Simulation summary

| Compound | Symmetry | Theory | Enthalpy of formation [eV/atom] |
|---|---|---|---|
| Co2 Ge3 Y3 | Cmcm, orthorhombic | GGA-PBEsol | -0.8 |